Simulation summary

Q: What does RPBE//rev-vdW-DF2 give for cyclo[CCCHCHCH] adsorbed on Al-terminated γ-TiAl(110) (remark: the same calculation in rev-vdW-DF2 missed its lab check)?
A: The formation energy relative to CH₄(g) and H₂(g) is 6.89 eV.

Task: estimate the r2SCAN+rVV10 result for the reaction OH* + aniline → NHPh* + H2O on amorphous TiO₂ with 4.1×10¹⁴ OH/cm² (1.46 nm² cell) (remark: one patch of a glass that a learned potential made).
Answer: dTS(H–O) of the bond formed in the reaction 1.20 Å, dTS(Ti–N) of the bond formed in the reaction 2.13 Å, dTS(N–H) of the bond cleaved in the reaction 1.33 Å, dTS(Ti–O) of the bond cleaved in the reaction 2.11 Å, lower bound on the saddle-point imaginary frequency 1159 cm-1 and zero-point correction to the activation energy measured from the separated reactants -0.06 eV